Calculated properties

DFT-r2SCAN run on amorphous InGaZnO4 generated with a cooling rate of 270 K/ps, In atom (bonded to 5 O; 3.35 Å from the defect) at an O vacancy (charge 0; the missing O was bonded to 2 Ga and 1 Zn; nearest metals Zn at 1.6 Å, Ga at 1.8 Å, Ga at 1.8 Å, Zn at 3.2 Å and In at 3.4 Å) (remark: not checked against measurements; a learned potential made the glass; with the core hole its sign may differ) finished: initial-state In 1s core-level binding energy shift relative to the In average in the defect-free film = 0.41 eV, In 1s binding energy shift in the initial-state approximation, relative to the same atom without the defect = 0.22 eV